Computed values

Mg<sub>8</sub>Au<sub>2</sub>Cu<sub>4</sub>AlGa (space group P2/m) by HSE (remark: doubtful: the cell and its end members may not have kept one structure) => ΔE<sub>mix</sub> vs. R-3m Mg<sub>4</sub>AuCu<sub>2</sub>Ga and R-3m Mg<sub>4</sub>AuCu<sub>2</sub>Al -0.389 meV per atom